Computed values

With RPBE at r2SCAN's lattice, we obtain for the point defect H_i in bromellite (beryllium oxide) (defect charge -1, point group C3v) a mean separation of the defect's hydrogen atom from 3 neighbouring beryllium atoms of 1.435 Å.